DFT results

the gas-phase protolysis Sb(N(CH3)2)3 + N2H4 → Sb(N(CH3)2)2(NH2NH) + HN(CH3)2 / ωB97X-D3(BJ) / R_Sb–N (reacting bond in reactant 1): 2.01 angstrom / MBO(Sb–N) for the reacting bond in the first reactant: 0.89 / Hirshfeld charge of Sb in the first reactant: 0.45 e / length of the reacting H–N bond in the second reactant: 1.02 angstrom / MBO(H–N) for the reacting bond in the second reactant: 0.99